1. rhombohedral ScSnO2 (scandium tin oxide) (space group R-3m, no. 166), neutral O vacancy defect, O-rich chemical potentials: r2SCAN meta-GGA defect formation energy 4.97 eV
2. double perovskite Ba2InTaO6, start: r²SCAN: G0W0 from r2SCAN minimum direct band gap Eg (G0W0 on r2SCAN) 6.43 eV, ΔEg (direct minus fundamental, G0W0 from r²SCAN) 0.00 eV
3. monoclinic Zr4Sb2O11 (space group C2/c, no. 15): a search for surface states (r2SCAN) (remark: a learned potential puts a cut that couldn't be used 0.14 J/m² lower) theoretical band gap narrowing due to unoccupied surface states 0.35 eV, theoretical energy by which filled surface states extend into the bandgap 0.50 eV, theoretical energy range of the band gap covered by surface states 0.85 eV
4. tetragonal MgHgZn2Se4 (magnesium mercury zinc selenide) (space group I-4, no. 82): DD-r2SCANH with spin-orbit coupling lowest direct band-to-band transition energy minus band gap in DD-r2SCANH 0.00 eV
5. tetragonal Mg8Pd40BiSb7 (magnesium palladium bismuth antimonide) (space group I4/mmm, no. 139): r2SCAN meta-GGA compression modulus 139 GPa
6. hexagonal AgCd3 intermetallic (space group P-6m2, no. 187): r2SCAN+rVV10 compression modulus 76 GPa
7. Nd6Ge3S14 (space group P3): HSE06 hybrid DFT (remark: 4f levels left out) theoretical energy gap 1.77 eV
8. AgCuIn2S4 (space group I-4): r2SCAN meta-GGA density ρ 4.81 g/cc, energy relative to the most stable decomposition products 6 meV/atom, cohesive energy of the solid 3.52 eV per atom
9. monoclinic Cd2AsCl2 (space group P21/c, no. 14): r2SCAN+rVV10 shear modulus μ 15 GPa, modulus of elasticity in tension 40 GPa
10. Ag2Bi4Te7 (space group R-3m): r2SCAN+rVV10 total magnetic moment per atom 0.00 Bohr magnetons per atom
11. ZnMnTi2O6 (space group R3), neutral Ti vacancy, Ti-rich: r2SCAN+U defect formation energy 9.49 eV
12. monoclinic Hg3W2O9 (mercury tungsten oxide) (space group P21/m, no. 11): HSE06 hybrid DFT theoretical Eg^dir 3.52 eV, density ρ 6.29 g/cc, energy relative to the most stable decomposition products 40 meV/atom
13. tetragonal Cu7AuIn8Te16 (copper gold indium telluride) (space group I-4, no. 82): HSEsol total magnetic moment per atom 0.00 Bohr magnetons per atom
14. B4 MgSe, (11-20) surface plane: r2SCAN+rVV10 E_surf 0.60 J m-2
15. tetragonal HgCd4O5 (mercury cadmium oxide) (space group I4/m, no. 87), (310) surface plane: r2SCAN meta-GGA VBM depth below vacuum 4.92 eV
16. LaCuSb2 (space group P4/nmm), (102) surface: r2SCAN+rVV10 E_surf 0.93 J m-2
17. cubic Fe2HfAl intermetallic (space group Fm-3m, no. 225), (221) surface plane: r2SCAN meta-GGA electron work function 3.73 eV
18. monoclinic Cu2CdSiTe3Se (space group Cm, no. 8), (010) surface plane: the study of adsorption in HSE06+D4 (starting from r2SCAN+rVV10's structures) (remark: at this coverage) adsorption energy ΔE_H calculated with HSE06+D4 0.53 eV
19. monoclinic Sr2Nb16PO28 (space group Pm, no. 6), nonmagnetic calculation: r2SCAN meta-GGA formation energy from the elements -2.61 eV per atom
20. half-Heusler LaPdBi, (100) surface plane: RPBE Ead of H using RPBE 0.48 eV
21. LaGdO2 (space group R-3m): HSE06 hybrid DFT (remark: the magnetic order is undecided) total magnetic moment per atom 0.00 Bohr magnetons per atom
22. CaPd3B (space group Pm-3m), no spin: r2SCAN+rVV10 density ρ 7.98 g/cc, cohesive energy of the solid 4.92 eV per atom, density of states at the Fermi energy 0.779 per eV per atom
23. tetragonal Sc8Zr24Si (scandium zirconium silicide) (space group P4/mmm, no. 123), nonmagnetic calculation: r2SCAN meta-GGA average volume per atom 23.4 Å3/atom
24. BaCuTe2 (space group P4/nmm): r2SCAN+rVV10 formation energy from the elements -1.08 eV per atom